Ag2VAsO6 (space group P-1), Ge substituting for As, 1 in 4
functional: r2SCAN+D3(BJ)-ATM
net spin magnetisation per cell: 1 μ_B
largest atomic spin magnetic moment: 0.160 μ_B

Ta2Si (space group I4/mcm), Cd substituting for Ta, 1 in 16
functional: r2SCAN+rVV10
electronic DOS in a window of about ±0.4 eV centered on the Fermi energy: 0.515 states/eV per atom

Y8SbAs3Te4 (space group R-3m, No. 166), neutral native Y interstitial (Y_i), 32-atom cell, μ_i = μ_i(pure element)
functional: r²SCAN
ΔE_f: 4.8 eV

(10-10)-oriented ScAl2 surface (space group P6_3/mmc, No. 194), 9.2 Å thick layer
functional: r2SCAN+rVV10
WF: 3.7 eV

Zn2MnPN4 (space group Fmm2, No. 42), P-site Ge (Ge_P), substitution level 1/4
functional: HSE
remark: doubtful
computed largest eigenvalue gap in the neighborhood of the Fermi level: 1.088 eV
net spin magnetisation per cell: 0.000 μ_B
largest atomic spin magnetic moment: 3.828 μ_B

(0 1 0)-oriented TiRuSi surface (space group Pnma, No. 62), 7.9 Å thick layer
functional: HSE
electronic DOS in a window of about ±0.2 eV centered on the Fermi energy: 0.525 states/eV per atom

1T-TiSe2 (space group P-3m1)
functional: DFT-LDA
electronic DOS in a window of about ±0.4 eV centered on the Fermi energy: 0.374 states/eV per atom

Pd7AlGe2 (space group I4/mmm), (100) surface, 8.0 Å film
functional: r2SCAN+D3(BJ)-ATM
electronic DOS in a window of about ±0.2 eV centered on the Fermi energy: 0.357 states/eV per atom